1. Mn3FePb2F12 (C2, #5): SevenNet-l3i5 (machine-learned potential) isotropic shear modulus μ (Hill approximation) 20.44 GPa, polycrystalline Young's modulus (Hill) 55.33 GPa, Poisson's ratio (Voigt–Reuss–Hill average) 0.353, polycrystalline longitudinal sound velocity 4.265 km s⁻¹, transverse elastic wave velocity in the polycrystal 2.030 km s⁻¹, Debye temperature derived from elastic moduli 269.5 K
2. CrCu2 (I4/mmm): MACE-MPA-0 (machine-learned potential) (remark: not the ground state) isotropic shear modulus μ (Hill approximation) 33.79 GPa, polycrystalline Young's modulus (Hill) 93.73 GPa, elastic constant C11 225.8 GPa, elastic constant C12 63.10 GPa, elastic constant C13 113.7 GPa, elastic constant C33 220.7 GPa
3. Fe5PdPt6 (Immm, #71): EAM (force field) isotropic shear modulus μ (Hill approximation) 62.24 GPa, polycrystalline Young's modulus (Hill) 171.2 GPa, Poisson's ratio (Voigt–Reuss–Hill average) 0.375, polycrystalline longitudinal sound velocity 4.365 km s⁻¹, transverse elastic wave velocity in the polycrystal 1.951 km s⁻¹, Debye temperature derived from elastic moduli 277.5 K
4. MnPt5Zn4 (P4/mmm): MACE-MPA-0 (machine-learned potential) isotropic shear modulus μ (Hill approximation) 67.29 GPa, polycrystalline Young's modulus (Hill) 179.3 GPa, elastic constant C11 275.7 GPa, elastic constant C12 105.7 GPa, elastic constant C13 151.4 GPa, elastic constant C33 232.8 GPa
5. Fe3PdNi12 (P4/mmm, #123): PET-OMat-S (machine-learned potential) isotropic shear modulus μ (Hill approximation) 90.63 GPa, polycrystalline Young's modulus (Hill) 232.6 GPa, elastic constant C11 251.4 GPa, elastic constant C12 142.8 GPa, elastic constant C13 141.8 GPa, elastic constant C33 252.8 GPa
6. Na3Mn2AsO6 (C2/m, #12): SevenNet-0 (machine-learned potential) isotropic shear modulus μ (Hill approximation) 45.98 GPa, polycrystalline Young's modulus (Hill) 117.5 GPa, Poisson's ratio (Voigt–Reuss–Hill average) 0.278, polycrystalline longitudinal sound velocity 5.979 km s⁻¹, transverse elastic wave velocity in the polycrystal 3.315 km s⁻¹, Debye temperature derived from elastic moduli 486.1 K
7. LaFAt2 (R3m, #160): PET-MAD-S 1.6+D3(BJ) (machine-learned potential) isotropic shear modulus μ (Hill approximation) 14.52 GPa, polycrystalline Young's modulus (Hill) 36.86 GPa, elastic constant C11 67.64 GPa, elastic constant C12 31.21 GPa, elastic constant C13 6.85 GPa, elastic constant C33 36.27 GPa
8. CoPd4Ni2Fe (P4mm, #99): MACE-MPA-0 (machine-learned potential) isotropic shear modulus μ (Hill approximation) 77.66 GPa, polycrystalline Young's modulus (Hill) 203.2 GPa, elastic constant C11 286.2 GPa, elastic constant C12 84.11 GPa, elastic constant C13 151.2 GPa, elastic constant C33 248.0 GPa